Simulation summary

[LDA] MoIrAu (P2_1/m, monoclinic) (remark: doubtful: it includes the strain energy of another functional's geometry): formation energy per atom = 0.0 eV per atom
[PET-OMAD-S+D3(BJ) (machine-learned potential)] MgHgCdS3 (P3m1, trigonal): formation energy per atom = -0.8 eV per atom
[PBEsol] CaSnNb2O8 (I-4m2): formation energy per atom = -2.4 eV per atom
[r²SCAN+rVV10] NiIn2SnO6 (R3, rhombohedral) (remark: doubtful: it includes the strain energy of another functional's geometry): formation energy per atom = -1.7 eV per atom
[r²SCAN+rVV10] PtZrVTe6 (Cm): formation energy per atom = -0.6 eV per atom
[PBEsol+SOC] Nb3Pd2 (I4/mmm, tetragonal): formation energy per atom = -0.3 eV per atom
[LDA] CsRbCd2SbAs (P1, triclinic) (remark: doubtful: it includes the strain energy of another functional's geometry): formation energy per atom = -0.4 eV per atom
[HSE06] Sn6Ge5Si (P3m1, trigonal) (remark: doubtful: it includes the strain energy of another functional's geometry): formation energy per atom = 0.1 eV per atom
[vdW-DF-cx] Ta2MoS2Se4 (P3m1, trigonal): formation energy per atom = -0.9 eV per atom
[r2SCAN] Ta4MoTe10 (R3m) (remark: doubtful: it includes the strain energy of another functional's geometry): formation energy per atom = -0.4 eV per atom
[PBEsol] GeSi3 (P-4m2, tetragonal): formation energy per atom = 0.0 eV per atom
[MACE-MPA-0 (machine-learned potential)] AgPt4Zn3 (I4/mmm, tetragonal): formation energy per atom = -0.4 eV per atom
[MACE-MPA-0 (machine-learned potential)] Ta2Re2S5Te3 (P3m1) (remark: doubtful: it includes the strain energy of another functional's geometry): formation energy per atom = -0.5 eV per atom
[RPA@r²SCAN] CuGa3 (Cmmm) (remark: doubtful: it includes the strain energy of another functional's geometry): formation energy per atom = 0.1 eV per atom
[PET-OMat-S+D3(BJ) (machine-learned potential)] AgNa2VSe4 (I-42m): formation energy per atom = -0.6 eV per atom
[SevenNet-0 (machine-learned potential)] Ir2NiSn (P4/mmm): formation energy per atom = 0.0 eV per atom